Computed values

Q: What does PBE0-D3(BJ) give for gaseous MoO2Cl2(py) (py: pyridine)?
A: The electric dipole moment is 7.46 D, the HOMO level is -8.39 eV, the calculated ΔE_HOMO-LUMO is 5.20 eV, the ZPE is 265.1 kJ/mol, the S⦵(298 K) is 453 J/(mol K) and the harmonic wavenumber of the strongest infrared band is 394 1/cm.

Q: What does scalar-relativistic r²SCAN give for an isolated neutral Co–Ir atom pair (lowest electronic state found, positive if the Ir end is positive)?
A: The electric dipole moment μ(r = 1.4 Å) is 0.19 D, the electric dipole moment μ(r = 1.5 Å) is -0.04 D, the electric dipole moment μ(r = 1.6 Å) is -0.51 D, the electric dipole moment μ(r = 1.8 Å) is -1.37 D and the electric dipole moment μ(r = 2 Å) is -0.10 D.

Task: estimate the scalar-relativistic r²SCAN result for an isolated neutral Lu–Ir atom pair (lowest electronic state found, positive if the Ir end is positive).
Answer: electric dipole moment μ(r = 1.6 Å) -3.01 D, electric dipole moment μ(r = 1.8 Å) -3.32 D and electric dipole moment μ(r = 2 Å) -4.01 D

Task: estimate the scalar-relativistic r²SCAN result for an isolated neutral Ne–Cr atom pair (lowest electronic state found, positive if the Cr end is positive).
Answer: electric dipole moment μ(r = 0.125 Å) -2.09 D, electric dipole moment μ(r = 0.15 Å) -0.95 D, electric dipole moment μ(r = 0.2 Å) -1.65 D, electric dipole moment μ(r = 0.25 Å) 3.73 D, electric dipole moment μ(r = 0.3 Å) 3.85 D and electric dipole moment μ(r = 0.35 Å) 3.32 D

Q: What does ωB97X-D3(BJ) give for gaseous SiClF3?
A: The electric dipole moment is 0.63 D.

Q: What does PBE0-D3(BJ) give for gaseous MoF5?
A: The μ is 0.73 D, the HOMO energy is -8.03 eV, the calculated E_LUMO − E_HOMO is 3.21 eV, the zero-point energy is 29.0 kJ/mol and the standard absolute entropy, 298 K is 363 J/(mol K).

Q: What does scalar-relativistic r²SCAN give for an isolated neutral Co–Xe atom pair (lowest electronic state found, positive if the Xe end is positive)?
A: The electric dipole moment μ(r = 2.2 Å) is 3.23 D, the electric dipole moment μ(r = 2.4 Å) is 2.99 D, the electric dipole moment μ(r = 2.6 Å) is 2.66 D and the electric dipole moment μ(r = 2.8 Å) is 2.27 D.

Task: estimate the ωB97X-D3(BJ) result for gaseous Ti(CH3)F3.
Answer: electric dipole moment 1.60 D

Q: What does ωB97X-D3(BJ) give for gaseous Pt(CH3O)(CH3)(cod) (cod: 1,5-cyclooctadiene)?
A: The electric dipole moment is 4.00 D.

Task: estimate the PBE0-D3(BJ) result for gaseous [La(NEt2)3]2.
Answer: electric dipole moment 0.84 D, HOMO level -5.21 eV, calculated ΔE_HOMO-LUMO 4.77 eV, ZPE 2165.6 kJ/mol, S⦵(298 K) 1148 J/(mol K) and harmonic wavenumber of the strongest infrared band 2926 1/cm

Q: What does scalar-relativistic r²SCAN give for an isolated pair of neutral Rb and Ag atoms (lowest electronic state found, positive if the Ag end is positive)?
A: The electric dipole moment μ(r = 1.3 Å) is -5.16 D, the electric dipole moment μ(r = 1.4 Å) is -5.52 D, the electric dipole moment μ(r = 1.5 Å) is -5.76 D, the electric dipole moment μ(r = 1.6 Å) is -5.93 D, the electric dipole moment μ(r = 1.8 Å) is -6.15 D and the electric dipole moment μ(r = 2 Å) is -6.40 D.

Q: What does PBE0-D3(BJ) give for gaseous GeHI3?
A: The electric dipole moment is 0.72 D, the HOMO level is -7.70 eV, the calculated ΔE_HOMO-LUMO is 4.87 eV, the ZPE is 26.6 kJ/mol, the S⦵(298 K) is 382 J/(mol K) and the harmonic wavenumber of the strongest infrared band is 660 1/cm.

Q: What does scalar-relativistic r²SCAN give for an isolated neutral Al–Mn atom pair (lowest electronic state found, positive if the Mn end is positive)?
A: The electric dipole moment μ(r = 1 Å) is 2.69 D, the electric dipole moment μ(r = 1.1 Å) is 2.93 D, the electric dipole moment μ(r = 1.2 Å) is -0.90 D, the electric dipole moment μ(r = 1.3 Å) is -0.32 D, the electric dipole moment μ(r = 1.4 Å) is 0.06 D and the electric dipole moment μ(r = 1.5 Å) is 0.34 D.

Task: estimate the ωB97X-D3(BJ) result for gaseous Zr(N(CH3)2)4.
Answer: electric dipole moment 0.02 D

Task: estimate the ωB97M-V without VV10//ωB97X-D3(BJ) result for gaseous SeEtCl (name: chloro(ethyl)selenium).
Answer: electric dipole moment 2.37 D

Q: What does scalar-relativistic r²SCAN give for an isolated pair of neutral Tc and Cd atoms (lowest electronic state found, positive if the Cd end is positive)?
A: The electric dipole moment μ(r = 0.35 Å) is -0.66 D, the electric dipole moment μ(r = 0.4 Å) is -1.11 D, the electric dipole moment μ(r = 0.45 Å) is -2.03 D, the electric dipole moment μ(r = 0.5 Å) is -2.92 D, the electric dipole moment μ(r = 0.6 Å) is -4.22 D and the electric dipole moment μ(r = 0.7 Å) is -4.08 D.

Q: What does PBE0-D3(BJ) give for gaseous AlMe2(OiPr)?
A: The electric dipole moment is 0.89 D, the HOMO level is -7.51 eV, the calculated ΔE_HOMO-LUMO is 7.06 eV, the ZPE is 444.2 kJ/mol, the S⦵(298 K) is 440 J/(mol K) and the harmonic wavenumber of the strongest infrared band is 1202 1/cm.

Task: estimate the PBE0-D3(BJ) result for gaseous AlMe2(dmae) (dmae: 2-dimethylaminoethoxo).
Answer: electric dipole moment 4.98 D, HOMO level -6.56 eV, calculated ΔE_HOMO-LUMO 6.13 eV, ZPE 570.8 kJ/mol, S⦵(298 K) 453 J/(mol K) and harmonic wavenumber of the strongest infrared band 690 1/cm

Task: estimate the ωB97M-V without VV10//ωB97X-D3(BJ) result for gaseous TiCl3(NH3) (name: amminetrichlorotitanium).
Answer: electric dipole moment 5.21 D

Q: What does scalar-relativistic r²SCAN give for an isolated neutral K–Bi atom pair (lowest electronic state found, positive if the Bi end is positive)?
A: The electric dipole moment μ(r = 2.2 Å) is -6.84 D, the electric dipole moment μ(r = 2.4 Å) is -7.47 D, the electric dipole moment μ(r = 2.6 Å) is -8.17 D, the electric dipole moment μ(r = 2.8 Å) is -7.66 D and the electric dipole moment μ(r = 3 Å) is -8.24 D.

Task: estimate the PBE0-D3(BJ) result for gaseous ScCl2Br.
Answer: electric dipole moment 0.04 D, HOMO level -8.81 eV, calculated ΔE_HOMO-LUMO 5.60 eV, ZPE 8.6 kJ/mol, S⦵(298 K) 349 J/(mol K) and harmonic wavenumber of the strongest infrared band 480 1/cm

Q: What does ωB97M-V without VV10//ωB97X-D3(BJ) give for gaseous NbF (name: niobium monofluoride)?
A: The electric dipole moment is 2.87 D.

Q: What does ωB97X-D3(BJ) give for gaseous BCl2OCH(CH3)2?
A: The electric dipole moment is 2.88 D.

Q: What does ωB97X-D3(BJ) give for gaseous CH3C(O)OH?
A: The electric dipole moment is 1.77 D.